Calculated properties

Within r2SCAN+rVV10, C24H20N4 (I-42m) is found to have an electron effective mass in the ab plane of 8.3 m0 and a me* along c of 12 m0.
C10H8N4S (P3221) was studied in r2SCAN+rVV10, where its me* along c equals 2.6 m0.
K2IrCl5·H2O (Pnma) was studied in DFT (r2SCAN), where its effective mass of electrons along the crystallographic b axis equals 0.53 m0, its me* along a equals 1.3 m0 and its me* along c equals 1.4 m0.
Zn3Mn2Ta6O20 (P1) was studied in r2SCAN+U, where its electron effective mass perpendicular to the ab plane equals 0.60 m0, its electron effective mass me* at 20° to [1−10] equals 0.93 m0 and its electron effective mass me* at 19° to [110] equals 2.1 m0.
C10H16N4Se3 (P21) was studied in r2SCAN+rVV10, where its me* (5° from [100]) equals 2.8 m0, its effective mass of electrons along the crystallographic b axis equals 3.9 m0 and its me* at 5° from the ab-plane normal equals 12 m0.
Within DFT (r2SCAN), Zn4FeSe5 (Cm) is found to have a me* (3° from [100]) of 4.8 m0, a me* at 3° from the ab-plane normal of 19 m0 and an effective mass of electrons along the crystallographic b axis of 20 m0.
Pr2Si2O7 (P21/c) was studied in DFT (r2SCAN), where its electron m* at 17° relative to the c axis equals 0.83 m0, its me* at 17° from the (100) plane normal equals 1.1 m0 and its effective mass of electrons along the crystallographic b axis equals 1.3 m0.
RbTaSiS5 (P-1) was studied in r2SCAN+rVV10, where its me* (4° from [100]) equals 0.17 m0 and its electron effective mass at 18° from the normal to the ac plane equals 0.91 m0.